Compound & Symmetry & System & Functional & Remark & E$_{f}$ [eV] \\
\hline
calcite-type InBO$_{3}$ & - & neutral vacancy on the boron sublattice, 40-atom supercell, referenced to the pure elements & DFT (r2SCAN) & - & 11.13 \\
InAlPAs & P3m1, trigonal & neutral vacancy on the arsenic sublattice (site 3 of 3), 36-atom supercell, referenced to the pure elements & DFT (LDA) & doubtful: it includes the strain energy of another functional's geometry & 4.14 \\
Co$_{3}$NiSi$_{8}$ & Cmmm, orthorhombic & neutral vacancy on the silicon sublattice (next to 2 Co and 2 Ni), 24-atom supercell, referenced to the pure elements & DFT (r2SCAN) & - & 2.54 \\
CuGaI$_{4}$ & I$\bar{4}$, tetragonal & neutral vacancy on the copper sublattice, 30-atom supercell, referenced to the pure elements & PET-OMat-S+D3(BJ) (machine-learned potential) & - & 0.22 \\
In$_{6}$GaSb$_{7}$ & R3m, rhombohedral & neutral indium on the antimony site (site 2 of 7), 42-atom supercell, referenced to the pure elements & DFT-PBE & - & 1.29 \\
Al$_{2}$B$_{3}$N$_{5}$ & Cm, monoclinic & neutral vacancy on the aluminum sublattice (site 2 of 2), 30-atom supercell, referenced to the pure elements & PET-OMat-S (machine-learned potential) & - & 6.77 \\
ZrTiN2 & P4/mmm & neutral N vacancy (next to 2 Ti and 4 Zr), 32-atom cell, from the pure elements & PET-OMat-S (machine-learned potential) & - & 3.28 \\
MoAl$_{5}$ & P6$_{3}$22, hexagonal & neutral vacancy on the molybdenum sublattice, 48-atom supercell, Al-rich conditions & rev-vdW-DF2 & doubtful: it includes the strain energy of another functional's geometry & 1.51 \\